{"compound": "bare amorphous HfO2", "system": "tetrakis(dimethylamido)hafnium adsorbed on a full inhibitor layer of butanethiol (bound by BuSH → C4H9S* + H*; 0.8 per nm²), 1.19 nm² cell, gas at 10 Pa", "method": "transition-state theory on ωB97M-V//r²SCAN+rVV10", "remark": "not checked against measurements; one patch of a glass that a learned potential made; with estimated vibrations", "log10 θeq of the intact molecule at 250 °C, neglecting reactions": 0.0}
{"compound": "bare W(110) slab", "system": "reaction Mo(C6H6)2 → Mo(C6H6)* + C6H6* at a full inhibitor layer of butanethiol (bound by BuSH → C4H9S* + ½ H2; 6.1 per nm²), 1.48 nm² slab cell, gas phase at 10 Pa", "method": "transition-state theory on r²SCAN+rVV10", "remark": "not checked against measurements; from a constrained structure, not a true saddle; the inhibitors move aside, over an unknown barrier; with estimated vibrations", "log₁₀ of the Arrhenius prefactor for the surface reaction starting from the adsorbed state, in s⁻¹, at 250 °C": 11.0, "log10 k_fwd (k_fwd in s⁻¹, adsorbed reactant) at 250 °C": -69.4}
{"compound": "clean TiN(100)", "system": "reaction MoO2Cl2 → MoO2Cl* + Cl* at a full inhibitor layer of 1,2-ethanedithiol (bound by ethanedithiol → C2H5S2* + ½ H2; 3.4 per nm²), less one molecule per cell,, 1.78 nm² slab cell, gas phase at 10 Pa", "method": "transition-state theory on rev-vdW-DF2//r²SCAN+rVV10", "remark": "not checked against measurements; an unconfirmed saddle; other bonds change too; the product can fall back, so it assumes a further step that takes 1 s; the reference layer relaxed to a lower form; with estimated vibrations", "log10 of net reaction events per site per second at 250 °C, disregarding competing reactions": 4.2, "log10 of net reaction events per site per second at 400 °C, disregarding competing reactions": 4.0, "log10 of net reaction events per site per second at 550 °C, disregarding competing reactions": 3.5}
{"compound": "SiO2(101) (α-cristobalite, 4.9 Si-H/nm²)", "system": "(1-ethyl-1,4-cyclohexadiene)(ethylbenzene)ruthenium adsorbed, 1.63 nm² slab cell, gas phase at 10 Pa", "method": "transition-state theory on rev-vdW-DF2//r²SCAN+rVV10", "remark": "not checked against measurements", "log10 θeq of the intact molecule at 250 °C, neglecting reactions": -8.9}